Computed values

With r²SCAN+rVV10, we obtain for an SnS-type monolayer of SnS (at +1% biaxial strain, uniform polarization reversal at fixed lattice, s is the path length over all atoms) (remark: not checked against measurements) a metal off-centering along the armchair direction at s = 0.13 Å of 0.39 angstrom, a metal off-centering along the armchair direction at s = 0.33 Å of 0.25 angstrom, a metal off-centering along the armchair direction at s = 0.5 Å of 0.13 angstrom, a metal off-centering along the armchair direction at s = 0.71 Å of 0.03 angstrom and a metal off-centering along the armchair direction at s = 0.86 Å of 0.00 angstrom.